{"formula": "palladium indium sulfide (Pd5InS)", "sg": "P4/mmm", "xc": "DFT-r2SCAN", "calculated bandgap [eV]": 0.00}
{"formula": "Cu1 Ge2 In1 P4", "sg": "I-4", "xc": "DFT-r2SCAN", "ρ [g/cm³]": 4.51, "signed distance to the hull of all other phases (positive above) [meV atom⁻¹]": 2, "cohesive energy [eV per atom]": 3.65}
{"formula": "Pt1 S1 Si1", "sg": "Pmn2_1", "xc": "DFT-r2SCAN", "static dielectric constant ε0": 18.1}
{"formula": "cesium gallium telluride (CsGaTe2)", "sg": "C2/c", "xc": "DFT-HSE06", "calculated smallest direct gap [eV]": 2.29, "calculated E_gap with SO coupling [eV]": 2.09}